Simulation summary

the aqueous oxidation of the Si-Si bond of Si(SiH3)2(OH)-SiH3 (a cluster model of silicon) by H2O2, 6 further explicit waters, etchant at 1 mol/L, multistep oxidation by PBE0-D3(BJ)/SMD//B3LYP-D4 (remark: this method missed its lab check; the change with temperature is unreliable) => lg(k/s⁻¹) per bond from Eyring theory at 80 °C and c(etchant) = 1 mol/L -1.0
Y5Si3C in P6_3/mcm, no. 193, r2SCAN-optimized geometry by r2SCAN+SOC => ρλ along the a axis at constant λ 65.0 ×10⁻¹⁶ Ω m², product of bulk resistivity and electron mean free path for current along c, with constant mean free path 14.8 ×10⁻¹⁶ Ω m², resistivity times electron mean free path (same λ for all states, from the directional mean of the conductivity) 30.6 ×10⁻¹⁶ Ω m²
gas-phase reaction [Pb(OH)2]2 → 2 Pb(OH)2 by r2SCAN-D4//PBE0-D3(BJ) (remark: not checked against measurements) => dissociation enthalpy (T = 298 K) 168.3 kJ mol⁻¹
As dangling bond (backed by one As, one Ga and one In) with O in place of the As near the interface of Al2O3 on As-terminated In0.5Ga0.5As(001), 0.9 Å into the In0.5Ga0.5As from its upper (001) interface with Al2O3, arsenic-terminated (interface 1) by r2SCAN (remark: one site in one model; includes a wider rearrangement of the stack; not checked against measurements) => passivation reaction energy (negative if exothermic) exchanging atoms with O2 molecules and grey As (Fermi level at mid-gap of In0.5Ga0.5As) -1.67 eV
HfZrO4 in Pc, C on O's site next to Sr on Hf's site, polar orthorhombic phase, Hf and Zr in alternate (001) planes, charge +4, at a 3-fold site of O, C1 symmetry, local vibrational mode: the 3rd highest of 5, mostly of atoms other than the defect's C by RPBE at r2SCAN's lattice (remark: its lab check passed, but had no case like this; the structure changed as it relaxed) => harmonic vibrational frequency 1089 cm-1
single Ru atom on free-standing monolayer 1H-WSe2 with a V_WSe3 vacancy complex (one W and three neighbouring Se, cut from the upper face) by r2SCAN+rVV10 (remark: not checked against measurements; assumes that the spin changes freely; leaving the opening costs more) => Ea for penetration of the sheet from above, from the landing site 1.05 eV, through-layer migration barrier for an atom landing on the lower face, relative to its landing site 1.05 eV
SrMgPt in Pnma, no. 62, geometry optimized at the r²SCAN level, axis convention b < a < c by r2SCAN+SOC => Sharvin conductance per unit area through the (001) plane 0.274 ×10¹⁵ S/m², Sharvin conductance per unit area through the (100) plane 0.255 ×10¹⁵ S/m², Sharvin conductance per unit area through the (010) plane 0.290 ×10¹⁵ S/m², Sharvin conductance per unit area through the (110) plane 0.307 ×10¹⁵ S/m², Sharvin conductance per unit area through the (101) plane 0.263 ×10¹⁵ S/m², Sharvin conductance per unit area through the (011) plane 0.296 ×10¹⁵ S/m²
HfO2 in Pca2_1, no. 29, zirconium at the hafnium position by r2SCAN => shortest Zr–O bond length, q = -4 2.09 Å, off-center displacement of Zr (charge state -4) 0.46 Å